compound & space group & method & result \\
\hline
trigonal AlGaAu$_2$O$_4$ & #164 & HSE06 & calculated E$_g$^dir 2.65 eV; calculated band gap with SOC 1.33 eV; mass density 9.94 g cm⁻³; energy relative to competing phases 45 meV per atom \\
orthorhombic Fe$_5$Li$_3$Na$_2$O$_{10}$ & #33 & r²SCAN+U+rVV10 & cell volume per atom 11.9 Å³ per atom \\
rhombohedral LaCaSb$_2$(10$\bar{1}$4) surface & #166 & r²SCAN & work function Φ 4.49 eV \\
tetragonal Co$_5$Nb(113) surface & #123 & r²SCAN & specific surface energy 2.47 J m⁻² \\